At the r²SCAN with a full core hole level, the O atom (of those within 4 Å) whose 1s level changes most at an O vacancy (charge 0) in amorphous Ga2O3 (remark: such values missed their lab check; a learned potential made the glass; some sites include a lasting rearrangement of the glass) shows an O K-edge XAS center-of-mass shift vs. the same atom with no defect (avg. of 33 sites) of -0.10 eV, a first-moment (centroid) shift ΔE of the O K-edge absorption versus the same atom in the defect-free host, lowest of 33 sites of -0.59 eV, a highest value over 33 sites of the oxygen K-edge X-ray absorption centroid shift, referenced to the same atom without the defect of 0.31 eV, a 1σ width of the distribution of O K-edge absorption centroid shifts over 33 sites of 0.20 eV and a per-atom defect-induced shift of the O K-edge centroid, averaged over the 28 O sites coordinated by 3 Ga of -0.09 eV.

According to r²SCAN with half a core hole, a hydroxyl's O at interstitial H (charge +1) in amorphous Ga-Zn-O with Ga:Zn = 1:1 (remark: such values missed their lab check; a learned potential made the glass; some sites include a lasting rearrangement of the glass) has a ⟨ΔE$_{centroid}$⟩ (O K-edge XAS, same atom with defect minus without, mean over the 9 sites bonded to 1 Ga and 2 Zn) of 1.24 eV and a per-atom defect-induced shift of the O K-edge centroid, averaged over the 5 O sites coordinated by 3 Zn of 1.36 eV.